Simulation summary

Y4HfZrAs5P [#8] by MACE-MPA-0 (machine-learned potential) → volume 22.6 Å³ per atom
Cu3PSe4 [#215], neutral Se vacancy defect, 32-atom cell by r²SCAN → mean outward shift of the defect site's first shell of neighbours 0.421 Å, largest shift of a host atom 0.612 Å
rock-salt SnSe [#225], (110) surface, 6.3 Å film by HSE03 → work function 4.28 eV [observed: SnSe (Pnma): work function 3.9 eV]
GaO [#71], (010) surface, 4.0 Å film by SCAN+rVV10 → ionization potential 5.84 eV